## CaTi₂O₂(PO₄)₂ [Fdd2]
r2SCAN meta-GGA results
energy offset between the first and second valence bands: 0.34 eV

## CeThN₂Te [I4mm]
r2SCAN meta-GGA results
energy offset between the first and second valence bands: 0.00 eV

## Sr₂P₇Cl [C2/c]
r2SCAN+rVV10 results
energy offset between the first and second valence bands: 0.00 eV

## C₁₀H₈N₂S₂ [P2₁/c]
r2SCAN+rVV10 results
energy offset between the first and second valence bands: 0.00 eV

## SrMg₂Bi₂ [P-3m1]
r2SCAN+rVV10 results
energy offset between the first and second valence bands: 0.00 eV

## C₁₅H₆BrF₄N [P-1]
r2SCAN+rVV10 results
energy offset between the first and second valence bands: 0.15 eV

## FrSbBrF₃ [P-1]
r2SCAN meta-GGA results
energy offset between the first and second valence bands: 0.05 eV

## RbTl(SO₄)₂ [R32]
r2SCAN meta-GGA results
energy offset between the first and second valence bands: 0.00 eV